{"formula": "orthorhombic SnSiO4", "sg": "Cmmm, orthorhombic", "xc": "HSE", "lattice parameter along the a axis [angstrom]": 6.242, "unit-cell parameter b [angstrom]": 6.416, "unit cell dimension c [angstrom]": 2.937, "calculated density [g/cc]": 5.951, "nearest-neighbor distance averaged over all atoms [angstrom]": 1.830, "mean bond length at the Si site for 6-fold coordination [angstrom]": 1.823}
{"formula": "tetragonal zirconium germanate", "sg": "I4_1/a, tetragonal", "xc": "r²SCAN", "lattice parameter along the a axis [angstrom]": 4.879, "unit cell dimension c [angstrom]": 10.59, "calculated density [g/cc]": 6.004, "nearest-neighbor distance averaged over all atoms [angstrom]": 1.837, "experimental value": "a = 4.871, c = 10.57 Å (scheelite)"}
{"formula": "hcp aluminum", "xc": "r²SCAN", "lattice parameter along the a axis [angstrom]": 2.822, "unit cell dimension c [angstrom]": 4.642, "calculated density [g/cc]": 2.799, "nearest-neighbor distance averaged over all atoms [angstrom]": 2.822, "mean bond length at the Al site for 12-fold coordination [angstrom]": 2.829, "experimental value": "Al (Fm-3m): density 2.7 g/cm³ (cast)"}
{"formula": "tetragonal CuIr4Fe3", "sg": "P4/mmm, tetragonal", "xc": "GGA-PBEsol", "remark": "not the ground state", "lattice parameter along the a axis [angstrom]": 3.756, "unit cell dimension c [angstrom]": 7.114, "calculated density [g/cc]": 16.54, "nearest-neighbor distance averaged over all atoms [angstrom]": 2.568, "mean bond length at the Ir site for 12-fold coordination [angstrom]": 2.610}
{"formula": "hexagonal NiGdGe", "sg": "P6_3/mmc, hexagonal", "xc": "GGA-PBEsol", "lattice parameter along the a axis [angstrom]": 4.166, "unit cell dimension c [angstrom]": 7.210, "calculated density [g/cc]": 8.845, "nearest-neighbor distance averaged over all atoms [angstrom]": 2.605, "mean bond length at the Ge site for 3-fold coordination [angstrom]": 2.405}
{"formula": "cubic Zn4FeHf", "sg": "F-43m, cubic", "xc": "GGA-PBEsol", "lattice parameter along the a axis [angstrom]": 6.905, "calculated density [g/cc]": 10.00, "nearest-neighbor distance averaged over all atoms [angstrom]": 2.573, "mean bond length at the Zn site for 6-fold coordination [angstrom]": 2.441}
{"formula": "tetragonal CoMoTiNb", "sg": "P4mm, tetragonal", "xc": "r²SCAN", "lattice parameter along the a axis [angstrom]": 3.128, "unit cell dimension c [angstrom]": 6.102, "calculated density [g/cc]": 8.221, "nearest-neighbor distance averaged over all atoms [angstrom]": 2.675, "mean bond length at the Mo site for 14-fold coordination [angstrom]": 2.876}
{"formula": "In2Ca2S5", "case": "ultrathin sheet, 2L, θ = 180°, S atop S", "xc": "HSE06+D3", "lattice parameter along the a axis [angstrom]": 4.008, "nearest-neighbor distance averaged over all atoms [angstrom]": 2.543, "thickness excluding van der Waals radii [angstrom]": 30.13, "interlayer separation d (center to center) [angstrom]": 16.99}
{"formula": "Ir2Ni3", "sg": "I4/mmm", "xc": "GGA-PBEsol", "lattice parameter along the a axis [angstrom]": 2.623, "unit cell dimension c [angstrom]": 17.38, "calculated density [g/cc]": 15.57, "nearest-neighbor distance averaged over all atoms [angstrom]": 2.521, "mean bond length at the Ni site for 12-fold coordination [angstrom]": 2.561}
{"formula": "cubic BiNi3", "sg": "Pm-3m, cubic", "xc": "GGA-PBEsol", "lattice parameter along the a axis [angstrom]": 3.772, "calculated density [g/cc]": 11.92, "nearest-neighbor distance averaged over all atoms [angstrom]": 2.667, "mean bond length at the Bi site for 12-fold coordination [angstrom]": 2.667}
{"formula": "CuO", "sg": "P42/mmc", "xc": "r²SCAN", "lattice parameter along the a axis [angstrom]": 2.894, "unit cell dimension c [angstrom]": 5.126, "calculated density [g/cc]": 6.155, "nearest-neighbor distance averaged over all atoms [angstrom]": 1.933, "mean bond length at the Cu site for 4-fold coordination [angstrom]": 1.933, "experimental value": "CuO (tenorite, C2/c): density 6.5 g/cm³"}
{"formula": "α-cristobalite germanium dioxide", "sg": "P4_12_12, tetragonal", "xc": "r²SCAN", "lattice parameter along the a axis [angstrom]": 4.981, "unit cell dimension c [angstrom]": 7.101, "calculated density [g/cc]": 3.944, "nearest-neighbor distance averaged over all atoms [angstrom]": 1.749, "mean bond length at the Ge site for 4-fold coordination [angstrom]": 1.749, "experimental value": "a = 4.99, c = 7.06 Å (α-cristobalite type); GeO2 (amorphous, vitreous): density 3.637 g/cm³ (298 K)"}
{"formula": "orthorhombic Pd3Mg", "sg": "Pmmn, orthorhombic", "xc": "r²SCAN", "lattice parameter along the a axis [angstrom]": 4.541, "unit-cell parameter b [angstrom]": 5.638, "unit cell dimension c [angstrom]": 4.779, "calculated density [g/cc]": 9.325, "nearest-neighbor distance averaged over all atoms [angstrom]": 2.760, "mean bond length at the Pd site for 12-fold coordination [angstrom]": 2.786}
{"formula": "monoclinic TiZrSe4", "sg": "P2/m, monoclinic", "xc": "r²SCAN+D3(BJ)", "lattice parameter along the a axis [angstrom]": 6.082, "unit-cell parameter b [angstrom]": 3.671, "unit cell dimension c [angstrom]": 6.360, "calculated density [g/cc]": 5.320, "nearest-neighbor distance averaged over all atoms [angstrom]": 2.590, "angle β between the conventional lattice vectors a and c [degrees]": 90.05}
{"formula": "orthorhombic Cu2Ag", "sg": "Cmcm, orthorhombic", "xc": "GGA-PBEsol", "lattice parameter along the a axis [angstrom]": 8.352, "unit-cell parameter b [angstrom]": 4.429, "unit cell dimension c [angstrom]": 4.279, "calculated density [g/cc]": 9.860, "nearest-neighbor distance averaged over all atoms [angstrom]": 2.543, "mean bond length at the Ag site for 12-fold coordination [angstrom]": 2.688}
{"formula": "orthorhombic InCo2Nd", "sg": "Pmma, orthorhombic", "xc": "GGA-PBEsol", "lattice parameter along the a axis [angstrom]": 5.019, "unit-cell parameter b [angstrom]": 4.007, "unit cell dimension c [angstrom]": 7.055, "calculated density [g/cc]": 8.822, "nearest-neighbor distance averaged over all atoms [angstrom]": 2.521, "mean bond length at the In site for 4-fold coordination [angstrom]": 2.704}